Simulation summary

amorphous IGO (In:Ga = 60:40) by r2SCAN+rVV10 (remark: a learned potential made the glass) -> mass density ρ$_{m}$ 6.334 g/cc, modulus of elasticity 116 GPa, cation coordination number (mean) 5.26, bond length (mean) 2.065 angstrom, ΔE$_{form}$ -1.87 eV/atom
amorphous aluminum germanium yttrium oxide (Al$_{0.64}$Ge$_{0.27}$Y$_{0.09}$O$_{1.635}$) by r2SCAN with HSE06's shift (remark: a learned potential made the glass) -> calculated E$_{Tauc}$ 4.84 eV, refractive index at a wavelength of 633 nm 1.741
amorphous H35Si30N25O10 at 2.206 g/cm³ by DFT-r2SCAN (remark: a learned potential made the glass) -> low-frequency dielectric constant 5.63
amorphous Si:H (37 at.% H, ρ = 2.067 g/cm³) by r2SCAN+rVV10 (remark: a learned potential made the glass) -> modulus of elasticity 74.6 GPa, mean number of nearest neighbours 3.99, bond length (mean) 2.327 angstrom, ΔE$_{form}$ 0.197 eV/atom, mean normal stress (positive in compression) 3.8 GPa
amorphous Ge-Te-Sb-S (27 at.% Te, 20 at.% Sb and 18 at.% S, balance Ge) by r2SCAN with HSE06's shift (remark: a learned potential made the glass; this method failed a lab check: Tauc gap, between like materials) -> calculated E$_{Tauc}$ 0.525 eV
amorphous Al40.5Sr30Si29.5 oxide by DFT-r2SCAN (remark: a learned potential made the glass) -> energy of formation per atom -3.155 eV/atom
amorphous Co-Fe-B-Ta (27 at.% Fe, 22 at.% B and 8 at.% Ta, balance Co) by DFT-r2SCAN (remark: a learned potential made the glass) -> mass density ρ$_{m}$ 9.094 g/cc, mean number of nearest neighbours 12.1, bond length (mean) 2.460 angstrom, ΔE$_{form}$ -0.0138 eV/atom
amorphous Si50B22K20P8 oxide by DFT-r2SCAN (remark: a learned potential made the glass) -> low-frequency dielectric constant 4.56
amorphous indium silicon tungsten zinc oxide (In$_{0.3}$Si$_{0.3}$W$_{0.2}$Zn$_{0.2}$O$_{1.85}$) by DFT-r2SCAN (remark: a learned potential made the glass) -> low-frequency dielectric constant 11.1
amorphous SiYON (35.1 at.% Si, 2.2 at.% Y, 40.7 at.% O and 21.9 at.% N) by r2SCAN+rVV10 (remark: a learned potential made the glass) -> mass density ρ$_{m}$ 2.807 g/cc, modulus of elasticity 127 GPa, cation coordination number (mean) 4.10, bond length (mean) 1.734 angstrom, ΔE$_{form}$ -2.25 eV/atom
amorphous Ge13P10S40Te37 by r2SCAN+rVV10 (remark: a learned potential made the glass) -> mass density ρ$_{m}$ 3.947 g/cc, modulus of elasticity 18.3 GPa, mean number of nearest neighbours 2.43, bond length (mean) 2.403 angstrom, ΔE$_{form}$ -0.0775 eV/atom
amorphous silicon potassium boron oxide (Si$_{0.51}$K$_{0.3}$B$_{0.19}$O$_{1.455}$) by r2SCAN+rVV10 (remark: a learned potential made the glass) -> mass density ρ$_{m}$ 2.202 g/cc, bond length (mean) 2.139 angstrom, ΔE$_{form}$ -2.74 eV/atom
amorphous titanium niobium silicon oxide (Ti$_{0.74}$Nb$_{0.2}$Si$_{0.06}$O$_{2.1}$) by DFT-r2SCAN (remark: a learned potential made the glass) -> low-frequency dielectric constant 25.6
amorphous gallium indium tin zinc oxide (Ga$_{0.29}$In$_{0.29}$Sn$_{0.29}$Zn$_{0.13}$O$_{1.58}$) by r2SCAN+rVV10 (remark: a learned potential made the glass) -> mass density ρ$_{m}$ 6.296 g/cc, modulus of elasticity 115 GPa, cation coordination number (mean) 5.30, bond length (mean) 2.043 angstrom, ΔE$_{form}$ -1.82 eV/atom
amorphous silicon boron calcium oxide (Si$_{0.48}$B$_{0.27}$Ca$_{0.25}$O$_{1.615}$) by r2SCAN+rVV10 (remark: a learned potential made the glass) -> bond length (mean) 1.849 angstrom, ΔE$_{form}$ -2.95 eV/atom
amorphous Hf83Lu12La5 oxide by DFT-r2SCAN (remark: a learned potential made the glass) -> low-frequency dielectric constant 18.9